DFT results

Compound	Space group	Case	Method	Remark	Result
amorphous InGaZnO4 (cooled at 3 K/ps)	-	O atom (bonded to 1 In and 3 Zn; 2.63 Å from the defect) at interstitial H (charge -1; as H on metal; nearest metals Zn at 1.6 Å, In at 1.8 Å, In at 3.4 Å, In at 3.4 Å and Zn at 3.4 Å)	r2SCAN meta-GGA	such values missed their lab check; a learned potential made the glass; usually not the lowest form at this charge; includes a lasting rearrangement of the glass	oxygen-17 quadrupolar coupling C_Q 1.43 MHz; EFG asymmetry parameter η 0.20
α-quartz silicon dioxide	P3$_{2}$21, no. 154	Ag$_{i}$ defect, q = 0, S = 1/2, approximately C2 symmetry	HSE06 hybrid DFT	this charge is never the stable one	integrated spin density summed over all Ag sites 0.35 electrons; integrated spin density summed over all O sites 0.46 electrons; integrated spin density summed over all Si sites 0.19 electrons
unsupported 5-cation-layer HfO$_{2}$ (111) slab cleaved from the monoclinic P21/c phase	-	4 O replaced by 2 F apiece on each surface per 49 Å² cell	r²SCAN+rVV10	not checked against measurements	mean nearest-neighbor cation–anion distance in cation layer 1 from the surface (two-face average) 2.084 angstrom; mean nearest-neighbor cation–anion distance in cation layer 2 from the surface (two-face average) 2.126 angstrom; mean nearest-neighbor cation–anion distance in cation layer 3 from the surface (two-face average) 2.124 angstrom